Compound; Case; Method; Remark; Result
bare WC(0001), ending in W; ordered monolayer of the phosphonic acid C18H39O3P (R-PO(OH)2 → RPO3H* + ½ H2, R = octadecyl); rev-vdW-DF2; "not checked against measurements; a small difference, which magnifies errors"; "differential reaction energy per molecule from 3.42 to 3.90 molecules/nm² (negative = favorable) -4.6 eV; differential reaction energy per molecule from 3.90 to 4.55 molecules/nm² (negative = favorable) -6.0 eV"
bare (110) surface of RuO2; ordered monolayer of the thiol C18H38S (R-SH → RS* + H*, R = octadecyl, H* on a surface anion); BEEF-vdW on rev-vdW-DF2 geometries; "not checked against measurements; r2SCAN+rVV10's magnetism here may be an artefact; a small difference, which magnifies errors; at one density or more, without spin, though the layer may be magnetic"; "differential reaction energy per molecule from 2.55 to 3.40 molecules/nm² (negative = favorable) -2.3 eV; differential reaction energy per molecule from 3.40 to 5.10 molecules/nm² (negative = favorable) -2.2 eV"
bare Rh(111); ordered monolayer of the thiol C2H6S (R-SH → RS* + ½ H2, R = ethyl); optB88-vdW on rev-vdW-DF2 geometries; "not checked against measurements; a small difference, which magnifies errors"; "differential reaction energy per molecule from 4.02 to 4.60 molecules/nm² (negative = favorable) -1.8 eV; differential reaction energy per molecule from 4.60 to 5.36 molecules/nm² (negative = favorable) -1.5 eV"
bare (10-10) surface of AlN; ordered monolayer of the sulfonic acid C18H38O3S (R-SO3H → RSO3* + H*, R = octadecyl, H* on a surface anion); r²SCAN+rVV10 on rev-vdW-DF2 geometries; "not checked against measurements; a small difference, which magnifies errors"; "differential reaction energy per molecule from 2.59 to 3.24 molecules/nm² (negative = favorable) -6.8 eV; differential reaction energy per molecule from 3.24 to 4.32 molecules/nm² (negative = favorable) -4.5 eV"
unmodified platinum (111); ordered monolayer of the carboxylic acid C19H38O2 (R-COOH → RCOO* + ½ H2, R = octadecyl); optB88-vdW on rev-vdW-DF2 geometries; "not checked against measurements; a small difference, which magnifies errors"; "differential reaction energy per molecule from 3.75 to 4.28 molecules/nm² (negative = favorable) -3.0 eV; differential reaction energy per molecule from 4.28 to 5.00 molecules/nm² (negative = favorable) -1.9 eV"
unmodified tantalum (110); ordered monolayer of the alcohol C12H26O (R-OH → RO* + ½ H2, R = dodecyl); optB88-vdW on rev-vdW-DF2 geometries; "not checked against measurements; a small difference, which magnifies errors"; "differential reaction energy per molecule from 3.72 to 4.35 molecules/nm² (negative = favorable) -3.3 eV; differential reaction energy per molecule from 4.35 to 5.21 molecules/nm² (negative = favorable) -3.1 eV"
bare (110) surface of NiAl; ordered monolayer of the amine C18H39N (R-NH2 → RNH2*, R = octadecyl); BEEF-vdW on rev-vdW-DF2 geometries; "not checked against measurements; a small difference, which magnifies errors"; differential reaction energy per molecule from 3.46 to 4.33 molecules/nm² (negative = favorable) -1.7 eV
anatase-type TiO2 with a clean exposed (101) plane; ordered monolayer of the thiol C11H25NS (R-SH → RS* + H*, R = 11-aminoundecyl, H* on a surface anion); BEEF-vdW on rev-vdW-DF2 geometries; "not checked against measurements; a small difference, which magnifies errors; at one density or more, protons moved, so the layer isn't quite the equation's product"; "differential reaction energy per molecule from 2.58 to 3.45 molecules/nm² (negative = favorable) -1.1 eV; differential reaction energy per molecule from 3.45 to 5.17 molecules/nm² (negative = favorable) -0.5 eV"
unmodified niobium (110); ordered monolayer of the carboxylic acid C5H10O2 (R-COOH → RCOO* + ½ H2, R = butyl); BEEF-vdW on rev-vdW-DF2 geometries; "not checked against measurements; a small difference, which magnifies errors; at one density or more, a carboxylate has bent over, and binds through its carbon too"; "differential reaction energy per molecule from 3.72 to 4.34 molecules/nm² (negative = favorable) -2.2 eV; differential reaction energy per molecule from 4.34 to 5.21 molecules/nm² (negative = favorable) -2.0 eV"
bare Mo2N(001) in its β phase; ordered monolayer of the amine C4H11N (R-NH2 → RNH2*, R = butyl); rev-vdW-DF2; "not checked against measurements; r2SCAN+rVV10's magnetism here may be an artefact; the uncoated surface has a lower, rebuilt form; a small difference, which magnifies errors"; differential reaction energy per molecule from 3.69 to 5.54 molecules/nm² (negative = favorable) -1.1 eV
bare Ir(111); ordered monolayer of the sulfonic acid C4H10O3S (R-SO3H → RSO3* + ½ H2, R = butyl); r²SCAN+rVV10 on rev-vdW-DF2 geometries; "not checked against measurements; a thicker slab probably binds a little more strongly; a small difference, which magnifies errors"; "differential reaction energy per molecule from 3.93 to 4.49 molecules/nm² (negative = favorable) -1.6 eV; differential reaction energy per molecule from 4.49 to 5.24 molecules/nm² (negative = favorable) -1.4 eV"
bare tetragonal SrTiO3(001), TiO2-ended; ordered monolayer of the phosphonic acid C12H27O3P (R-PO(OH)2 → RPO3H* + H*, R = dodecyl, H* on a surface anion); r²SCAN+rVV10 on rev-vdW-DF2 geometries; "not checked against measurements; a small difference, which magnifies errors; at one density or more, a proton has passed between the heads, so the equation gives their average form"; differential reaction energy per molecule from 3.30 to 4.95 molecules/nm² (negative = favorable) -2.3 eV
clean (001) surface of tetragonal, β-Mo2N-structured W2N; ordered monolayer of the thiol C8H18S (R-SH → RS* + ½ H2, R = octyl); optB88-vdW on rev-vdW-DF2 geometries; "not checked against measurements; the uncoated surface has a lower, rebuilt form; a small difference, which magnifies errors"; differential reaction energy per molecule from 3.64 to 5.46 molecules/nm² (negative = favorable) -3.2 eV
bare monoclinic ZrO2(001); ordered monolayer of the sulfonic acid C12H26O3S (R-SO3H → RSO3* + H*, R = dodecyl, H* on a surface anion); optB88-vdW on rev-vdW-DF2 geometries; "not checked against measurements; the surface may rebuild to a lower form; a small difference, which magnifies errors; at one density or more, includes a rearrangement of the surface"; differential reaction energy per molecule from 2.48 to 3.73 molecules/nm² (negative = favorable) -4.4 eV
bare Au(111); ordered monolayer of the carboxylic acid C11H5F17O2 (R-COOH → RCOO* + ½ H2, R = 1H,1H,2H,2H-perfluorodecyl); r²SCAN+rVV10 on rev-vdW-DF2 geometries; "not checked against measurements; without the herringbone reconstruction; a small difference, which magnifies errors"; "differential reaction energy per molecule from 2.29 to 2.75 molecules/nm² (negative = favorable) -0.7 eV; differential reaction energy per molecule from 2.75 to 3.43 molecules/nm² (negative = favorable) -1.1 eV"
Si(111), with one OH on each top Si atom; ordered monolayer of the silanetriol C4H12O3Si (O-H* + R-Si(OH)3 → O-Si(OH)2R* + H2O, R = butyl); r²SCAN+rVV10 on rev-vdW-DF2 geometries; "not checked against measurements; the silanes aren't cross-linked; a small difference, which magnifies errors"; differential reaction energy per molecule from 3.13 to 3.91 molecules/nm² (negative = favorable) -1.0 eV